Computed values

We ran DFT (r2SCAN) on defect chalcopyrite Ga₂ZnTe₄ and found that its r²SCAN adhesion energy per unit area on silver (111) is 0.70 J/m^2 and its W_ad/W_coh with Ag(111) (r2SCAN) is 0.39.